DFT results

According to HSE06, K2AgVSe4(100) surface (Fddd) (5.9 Å thick film) has a net spin moment of 0.1 μB/atom.
According to r2SCAN, alpha-PbCl2-type manganese(II) fluoride (remark: not the ground state) has a net spin moment of 1.7 μB/atom.
At the LDA level, VHf2S6 (P-31m) shows a net spin moment of 0.1 μB/atom.
At the r2SCAN level, a (110) film of CrMnIrSi (around 8 angstroms thick, outermost chromium swapped out for titanium) (remark: doubtful) shows a net spin moment of 0.5 μB/atom.
At the r2SCAN+SOC level, BaVAs2O8 (C2/m) shows a net spin moment of 0.1 μB/atom.
At the PBEsol level, RuAgCu2(11-20) surface (P3m1) (4.0 Å thick film) shows a net spin moment of 0.2 μB/atom.
According to r2SCAN, CoNi3Mn4 (Im-3m) has a net spin moment of 2.4 μB/atom.
According to r2SCAN, FeCo4 (I4/m) has a net spin moment of 2.1 μB/atom. Measurements on Fe0.2Co0.8 (alloy) find a saturation moment per atom of 1.95 μB.